Simulation summary

Na2BaH3I in I4mm; the Bethe-Salpeter equation (on r2SCAN's bands); BSE binding energy of the lowest singlet exciton: 0.778 eV; E(first bright exciton) − E(S$_1$): 0.000 meV; first bright exciton's total oscillator strength: 2.21 per nm³; oscillator strength f of the lowest-energy bright exciton, maximized over light polarization: 3.3 per nm³; energy of the lowest singlet exciton relative to the lowest triplet: 239.6 meV